First-principles data

Task: estimate the r²SCAN+rVV10 result for a shorted capacitor of tetragonal (P4mm) KNbO3 (001) between MoO2-ended SrMoO3(001) electrodes (17 cation planes thick, ending in KO, cubic perovskite SrMoO3 strained to fit the film, abrupt single-domain model, planes counted from the interface that the polarization points away from) (remark: not checked against measurements).
Answer: average atoms-in-molecules (AIM) charge per cation in cation layer 1 0.84 e, average atoms-in-molecules (AIM) charge per cation in cation layer 2 2.84 e, average atoms-in-molecules (AIM) charge per cation in cation layer 3 0.83 e, average atoms-in-molecules (AIM) charge per cation in cation layer 4 2.85 e, average atoms-in-molecules (AIM) charge per cation in cation layer 5 0.83 e and average atoms-in-molecules (AIM) charge per cation in cation layer 6 2.86 e

Task: estimate the HSE06 result for polar orthorhombic (Pca21) Hf0.5Zr0.5O2 with Sc on 6.25% of the cation sites and compensating vacancies on 1.56% of the O sites (fully relaxed, one Hf15Zr15Sc2O63 special quasirandom structure (SQS), single-domain, x_1 along the long axis and x_3 along P, with P referenced to fluorite) (remark: not checked against measurements).
Answer: d33 -1.3 pm/V, d31 -3.5 pm/V, d32 -2.0 pm/V, d15 -3.3 pm/V, d24 6.6 pm/V and piezoelectric strain coefficient d33,f of a laterally clamped film, along c -2.86 pm/V

Task: estimate the CCSD(T)//ωB97X-D3(BJ) result for the dissociative attachment process e + SnClI → Cl + SnI⁻ in the gas phase (remark: not checked against measurements).
Answer: 0 K thermochemical threshold energy 2.26 eV

Q: What does LDA give for zinc blende AlN with Sc on 33.3% of the cation sites (stress-free, one quasi-random Al32Sc16N48 cell) (remark: not checked against measurements)?
A: The relative energy (wurtzite phase = 0) is 116.2 meV per formula unit.

Task: estimate the transition-state theory on rev-vdW-DF2//r²SCAN+rVV10 (no better than guessing on published processes) result for the initial uptake of trichloro(cyclopentadienyl)hafnium with no inhibitor on clean Cu(111) vs. amorphous HfO2 with 6.7 OH/nm² (precursor pressure of 10 Pa) (remark: this method missed its lab check on sticking probabilities; first steps on ideal surfaces, not a film's selectivity; one patch of a glass that a learned potential made; the limits are for a further step that takes 1 s or no time; this approach missed its lab check on selectivity; uptake on HfO2 may be too high).
Answer: lower bound on the base-10 logarithm of the uptake rate on Cu(111) relative to HfO2 at 150 °C -9.6, lower bound on the base-10 logarithm of the uptake rate on Cu(111) relative to HfO2 at 250 °C -11.2, lower bound on the base-10 logarithm of the uptake rate on Cu(111) relative to HfO2 at 350 °C -12.2, upper limit of the log10 uptake-rate ratio Cu(111)/HfO2 at 150 °C -0.1, upper limit of the log10 uptake-rate ratio Cu(111)/HfO2 at 250 °C -0.6 and upper limit of the log10 uptake-rate ratio Cu(111)/HfO2 at 350 °C -1.3

Task: estimate the rev-vdW-DF2 result for HfCl4 adsorbed on bare IrO2(110) (coverage 0.83 per nm², intact) (remark: the same calculation in r2SCAN+rVV10 missed its lab check; partly dissociated, with a bond stretched by over 18%; the thin slab distorts; at best metastable, as a reacted form is lower in r2SCAN+rVV10).
Answer: E_slab+ads − E_slab − E_ads,free -3.87 eV

Q: What does r²SCAN-D4//PBE0-D3(BJ) give for the gas-phase reaction GaH2(NiPr2) → GaH2(NHiPr) + propene (remark: not checked against measurements)?
A: The ΔH_rxn at 298 K is 63.5 kJ mol⁻¹.

Task: estimate the harmonic transition-state theory on RPBE//rev-vdW-DF2 result for the step Sc(CH3NC(CH3)NCH2)* → Sc* + CH3NC(CH3)NCH2* on the Al/Sc-terminated Al3Sc(111) surface (remark: no saddle was found on the path).
Answer: log10 of the forward rate constant in s⁻¹ at 200 °C -1.4, log10 of the forward rate constant in s⁻¹ at 300 °C 1.1, log10 of the forward rate constant in s⁻¹ at 400 °C 2.8 and log10(k_rev/s⁻¹) at 300 °C, per site at unit coverages 10.5

Q: What does ωB97M-V/SMD//B3LYP-D4 with no outer waters and a literature proton hydration energy give for the aqueous equilibrium [Sb(OH)(H2O)4]²⁺ ⇌ [Sb(OH)2(H2O)2]⁺ + H2O + H⁺ (remark: this method missed its lab check; the method's mean absolute error on like measurements is 4.1 log units)?
A: The pK_a at 25 °C is -10.0 and the standard Gibbs free energy of reaction at 25 °C is -56.9 kJ mol⁻¹.

Q: What does r²SCAN on r²SCAN+rVV10 geometries give for a C atom (in C2H6Al; bonded to 3 H and Al; one of 2 alike) of reacted AlMe3 (split into C2H6Al (on F) and CH3 (on Al)) on Al2O3 (amorphous, 7.2 surface F per nm²) (surface coverage 0.90 nm⁻²) (remark: one small patch, and a learned potential made the glass; the surface is metastable, as it has a lower form; other products may be lower)?
A: The atoms-in-molecules (AIM) charge on C in the ground state is -0.76 e, the atoms-in-molecules (AIM) charge on C with the core vacancy present and its charge counted is -1.40 e and the core-hole-induced increase in the adsorbate's Bader electron count (overestimates CT) is 0.08.

Task: estimate the ωB97M-V//ωB97X-D3(BJ) result for the gas-phase dissociation Ir(C5Me5)(C2H4)2⁺ → Ir(C5Me5)(C2H4)⁺ + C2H4 (remark: not checked against measurements).
Answer: 0 K dissociation energy 1.77 eV

Q: What does LAK + Landauer transport give for the asymmetric 40.5° grain boundary (5 -14 3)/(-5 -13 6) (Σ23) in fcc Al (remark: the same calculation in r2SCAN missed its lab check)?
A: The Sharvin-corrected specific resistance is 0.418 fΩ m², the 1 − T̄ for electrons incident from the (5 -14 3) grain (T̄ = mean transmission probability) is 37.5 %, the 1 − T̄ for electrons incident from the (-5 -13 6) grain (T̄ = mean transmission probability) is 36.4 % and the ballistic Landauer conductance per unit area is 0.8839 ×10¹⁵ S/m².

Task: estimate the PBEsol result for the 180° domain wall on (100) in polar orthorhombic (Pca21) HfO2 (tetragonal pattern unchanged, polar layers kept in register, +2% biaxial strain in the plane normal to the polar axis) (remark: not checked against measurements).
Answer: domain wall energy density 191.6 mJ/m², DW motion barrier for a uniform one-step displacement of the whole wall, O confined to its cation tetrahedron 130.6 mJ/m² and polarization change across the domain wall, O staying in its cation tetrahedron 94.2 μC cm⁻²

Q: What does r²SCAN+rVV10 give for a P4mm KNbO3(001) ferroelectric capacitor with SrO-terminated SrNbO3(001) top and bottom electrodes in short circuit (single-domain NbO2-terminated slab, 17 cation layers thick, cubic perovskite SrNbO3 constrained to the slab's in-plane lattice, abrupt contacts) (remark: not checked against measurements; carriers spilled into the film in r2SCAN+rVV10, so barriers and fields reflect a pinned band edge, not the interface)?
A: The out-of-plane polarization ratio P_mid-film/P_bulk is 33 %.

Task: estimate the PBE0-D3(BJ)//ωB97X-D3(BJ) result for the gas-phase ion-pair formation e⁻ + Se(SiMe3) → Se⁻ + SiMe3⁺ + e⁻ (remark: not checked against measurements).
Answer: 0 K thermochemical threshold energy 7.68 eV

Task: estimate the ωB97M-V/SMD//B3LYP-D4 result for the aqueous-phase hydrolysis of the Si-Ge linkage by water in the SiH3-GeH3 cluster representing SiGe (direct mechanism in pure water, no adduct, 3 extra explicit H2O) (remark: this method missed its lab check; the change with temperature is unreliable; ωB97M-V's barriers for Ge and SiGe are far above those from measured etch rates).
Answer: largest free energy barrier at 80 °C measured from the reactants or any preceding minimum 115.9 kJ mol⁻¹, log10(k_Eyring/s⁻¹) per bond at 80 °C in pure water -4.3, largest free energy barrier at 160 °C measured from the reactants or any preceding minimum 128.0 kJ mol⁻¹ and log10(k_Eyring/s⁻¹) per bond at 160 °C in pure water -2.5